Calculated properties

[PBEsol on HSE06 geometries] O1 Zn1, vacancy–Cu complex (V_O–Cu_Zn), charge +2, spin 1/2, about Cs symmetry, nucleus: Zn with 4 O at 1.95 to 2.01 Å, 3.15 Å from the atom with the most spin, mean of 2 alike (remark: the isotropic part lacks core polarization): isotropic hyperfine coupling constant of ⁶⁷Zn = -0.87 MHz, Zn-67 anisotropic HFCC A_dip (A∥ = A_iso + 2A_dip) = 1.58 MHz
[r2SCAN on HSE06 geometries] Ga1 In1 O4 Zn1 [P2/m, monoclinic], vacancy–Sn complex (V_Zn–Sn_Ga), Ga and Zn ordered in rows, charge 0, spin 1/2, about C1 symmetry, nucleus: Zn with 4 O at 1.96 to 2.01 Å, 4.4 Å from the atom with the most spin (remark: this charge is never the stable one; the isotropic part lacks core polarization): isotropic hyperfine coupling constant of ⁶⁷Zn = -4.89 MHz, Zn-67 anisotropic HFCC A_dip (A∥ = A_iso + 2A_dip) = 0.88 MHz